Calculated properties

We ran DD-PBE0 on H at an interstitial site in amorphous In-Sn-Zn oxide (In:Sn:Zn = 3:1:2 at. ratio) (145-atom sample no. 5) (remark: a learned potential made the glass; the activation energy is too high, to judge by measurements on In-Ga-Zn oxides) and found that its activation energy for long-range migration out of the deepest trap site, charge +1 is 1.27 eV.
When MoH(O)2Cl + SiH4 → MoH2(O)2 + SiH3Cl (gas-phase ligand exchange) is calculated with ωB97X-D3(BJ), the Mo–Cl bond distance (reacting bond, first reactant) is 2.24 Å, the Mayer bond order in reactant 1 of the Mo–Cl bond involved in the reaction is 1.00, the first reactant's Hirshfeld charge on molybdenum is 0.86 e, the length of the silicon–hydrogen bond that reacts in the second reactant is 1.48 Å, the Mayer bond order of the reacting Si-H bond in the second reactant is 0.96 and the Hirshfeld charge at the Si center of the second reactant is 0.29 e.
When polar orthorhombic (Pca21) HfO2 with Y on 3.12% of the cation sites and P on 3.12% of the cation sites (stress-free, one quasi-random Hf30YPO64 cell, single domain, axis 1 the long one and 3 along the polarization as counted from fluorite) is calculated with r2SCAN (remark: not checked against measurements), the piezoelectric coefficient d33 is -1.0 pm/V, the piezoelectric coefficient d31 is -4.9 pm/V, the piezoelectric coefficient d32 is -2.0 pm/V, the piezoelectric coefficient d15 is -3.5 pm/V, the piezoelectric coefficient d24 is 6.9 pm/V and the film piezoelectric modulus d33,f under substrate clamping, along c is -3.10 pm/V.
When an Au substitutional on Al (AuAl) in alpha-aluminium oxide (charge -1, spin 1/2, about C1 symmetry, nucleus: O with 3 Al at 1.78 to 1.90 Å and 1 Au at 2.42 Å, 2.42 Å from the atom with the most spin) is calculated with HSE06, the ¹⁷O isotropic hyperfine coupling constant is 6.95 MHz, the anisotropic ¹⁷O hyperfine coupling constant b (A∥ = a + 2b) is 0.58 MHz, the ¹⁷O NQCC is 3.25 MHz, the nuclear quadrupole coupling asymmetry η is 0.58, the Voronoi spin population of the atom is -0.008 electrons and the local s-channel spin population (PAW-sphere projection) is -0.001 electrons.
We ran RPBE on r2SCAN geometries on vacancy-mediated migration of Pd in WC (tungsten carbide) [P-6m2, No. 187] (on C's site, paired with a vacancy of C) (remark: not checked against measurements; an upper bound; activation energies built on it missed their lab check) and found that its activation energy for migration within the (001) plane is 3.50 eV, its upper bound on the migration barrier for three-dimensional diffusion is 4.75 eV and its energy of the highest solute–vacancy exchange transition state above the lowest-energy solute–vacancy pair is 1.33 eV.
We ran transition-state theory on r2SCAN+rVV10 on a single Pd adatom at an A step (with a square microfacet) of Cu(111) (remark: this method missed its lab check on barriers; the prefactor is assumed, and may be tenfold off) and found that its step-edge exchange rate per path for adatom descent at 25 °C is 4.5e+07 s⁻¹, its step-edge exchange rate per path for adatom descent at 100 °C is 3.8e+08 s⁻¹, its step-edge exchange rate per path for adatom descent at 250 °C is 4.3e+09 s⁻¹ and its step-edge exchange rate per path for adatom descent at 400 °C is 1.7e+10 s⁻¹.
We ran r2SCAN+rVV10 on single-layer SnS-type SnSiTe2 with upper Si/Te and lower Sn/Te atoms (uniform polarization reversal at fixed lattice, at the transition state) (remark: not checked against measurements) and found that its smallest Sn-Te separation for Sn atoms having 5 neighbors is 2.86 Å, its longest Sn–Te contact around Sn in 5-fold coordination is 3.26 Å, its smallest Si-Te separation for Si atoms having 5 neighbors is 2.63 Å and its longest Si–Te contact around Si in 5-fold coordination is 3.48 Å.
When V_Al near the interface of coherently strained Al0.25Ga0.75N on GaN(0001) (4.2 Å into the Al0.25Ga0.75N from interface 1, the Ga face, (0001), of GaN against Al0.25Ga0.75N, at a site bonded to 4 N) is calculated with HSE06 (remark: one site in one model; the defect moves or rebonds away from this site; this method missed its lab check), the (+3/+2) charge transition level above the VBM of Al0.25Ga0.75N is 1.07 eV, the EC − Et (+3/+2, Al0.25Ga0.75N) is 2.64 eV, the (+2/0) charge transition level above the VBM of GaN is 0.90 eV, the EC − Et (+2/0, GaN) is 2.31 eV, the (+2/0) charge transition level above the VBM of Al0.25Ga0.75N is 1.08 eV and the EC − Et (+2/0, Al0.25Ga0.75N) is 2.64 eV.
When the gas-phase reaction HfI4 + H2O2 → Hf(OOH)I3 + HI is calculated with transition-state theory with Eckart tunneling on r2SCAN-D4//ωB97X-D3(BJ) (remark: the same calculation in ωB97M-V missed its lab check on rates), the log10(k∞/cm³ molecule⁻¹ s⁻¹) at 100 °C is -13.0, the log10(k∞/cm³ molecule⁻¹ s⁻¹) at 200 °C is -13.2, the log10(k∞/cm³ molecule⁻¹ s⁻¹) at 300 °C is -13.3 and the log10(k∞/cm³ molecule⁻¹ s⁻¹) at 400 °C is -13.3.
We ran r2SCAN on one oxygen atom introduced into the amorphous TaB2 structure (mean over cells, without zero-point energy) (remark: not checked against measurements; a saddle's energy may be too low, if the glass itself settled; one hop may have a higher saddle; an unconverged hop may be higher; for H in metallic glasses such barriers are mostly above the measured ones; a learned potential made the glass) and found that its Ea per atom for permeation from triplet O2(g) is 0.63 eV.
We ran DD-r2SCAN on the Mg–B complex (MgSi–BSi) in 4H-silicon carbide (on the quasi-cubic site of Si and the quasi-cubic site of Si, net spin 2 μB at charge -1 and 1 μB at charge -2) (remark: the spin is unsure) and found that its configuration-coordinate difference ΔQ between the q = -1 and q = -2 equilibrium geometries is 0.77 amu^½ Å and its max. atomic displacement, -1/-2 is 0.07 Å.
We ran HSE06 on r2SCAN geometries on an O atom (bonded to 4 In at 2.12 to 2.21 Å) in amorphous In-Ga mixed oxide with a molar In-to-Ga ratio of 1:1 (defect-free, quenched sample 5) (remark: such values missed their lab check; a learned potential made the glass) and found that its ¹⁷O quadrupolar coupling constant C_Q is 1.56 MHz.
We ran ωB97M-V/SMD//B3LYP-D4 on the aqueous oxidation of the Si-Si bond of Si(SiH3)3-SiH3 (a cluster model of silicon) by ClO⁻ (3 further explicit waters, etchant at 1 mol/L, multistep oxidation) (remark: this method missed its lab check; only the oxidant's O transfer was searched, and its Cl transfer may be much faster) and found that its maximum Gibbs energy rise from the reactants or any minimum to a later transition state at 25 °C is 53.7 kJ/mol, its log10(k_Eyring/s⁻¹) per bond at 25 °C with 1 mol/L etchant is 3.4 and its Eyring log(k2/M⁻¹ s⁻¹) per bond at 25 °C and infinite dilution is 3.4.
When a C atom (in a molecule with no bond to the surface; bonded to 3 H and C; one of 2 alike) of intact adsorbed acetone on Si(100)-(2×1), with one OH and one H on each dimer, and every OH on the same side of the row (coverage 0.85 per nm²) is calculated with r2SCAN on r2SCAN+rVV10 geometries (remark: the surface is metastable, as it has a lower form; at best metastable, as a reacted form is lower), the ground-state q_Bader(C) is -0.03 e, the final-state partial charge on C from Bader analysis, including the charge of the core hole is -1.15 e and the Bader electrons gained by the adsorbate upon core-hole creation (overestimates the charge transfer) is 0.08.
When the reaction N-H* + Sb(NMe2)3 → N-Sb(NMe2)2* + HNMe2 (first ligand exchange) on β-Si3N4(0001) surface with 6.0 NH2/nm² and 6.0 NH/nm² (1.50 nm² cell) is calculated with transition-state theory on rev-vdW-DF2//r2SCAN+rVV10 (remark: r2SCAN+rVV10 missed its lab check on barriers), the lg(k/s⁻¹), adsorbed state → TS, at 100 °C is 2.6, the lg(k/s⁻¹), adsorbed state → TS, at 200 °C is 4.6, the lg(k/s⁻¹), adsorbed state → TS, at 300 °C is 5.9 and the lg(k/s⁻¹), adsorbed state → TS, at 400 °C is 6.9.
We ran r2SCAN+rVV10 on rescaled rev-vdW-DF2 geometries on a subsurface O interstitial in CoSi2(110) (Co/Si termination) (the most weakly bound atom of an adsorbed layer of 9.9 O atoms/nm² (8 per cell), with the others left on the surface, most stable site 2.15 to 4.3 Å deep) (remark: the same calculation in rev-vdW-DF2 missed its lab check on pure metals) and found that its energy relative to adsorbed O is 2.72 eV.